DFT results

Calculations on a (101)-oriented surface of orthorhombic GePtSr [No. 62] with GGA-PBE yield a surface energy per unit area of 0.5 J/m².
With r2SCAN+rVV10, we obtain for the (0001) surface of Ba2Th5Si12 [P6/mmm] a surface energy per unit area of 0.4 J/m².